When P substituting for O in wurtzite OZn (charge 0, Cs symmetry, local vibrational mode: the 2nd highest of 3, in a phonon gap) is calculated with RPBE at r²SCAN's lattice (remark: its lab check passed, but had no case like this; may depend on the cell's size and k-points), the harmonic wavenumber is 358 cm-1.

When the band of the Hf-O stretch of O bonded to Hf and Mo (mixed with the antisymmetric Hf-O stretch of O bonded to three Hf and Mo; the higher in wavenumber of 2 such; 2 modes per cell) at the reacting site after the step O-H* + O-MoO2Cl* → (O)2MoO2* + HCl (earlier: MoO2Cl2 binds at O-H and loses Cl as HCl) on (-111) facet of monoclinic HfO2 hydroxylated to 2.3 terminal and 2.3 bridging OH sites per nm² (slab model with a cell area of 1.3 nm²) is calculated with GGA-PBEsol (remark: such values missed their lab check in r2SCAN+rVV10; other bonds also changed, which the equation doesn't show; the product may have lower forms; less sure, as it couples to atoms that were held), the harmonic wavenumber (intensity-weighted mean) is 520 cm-1.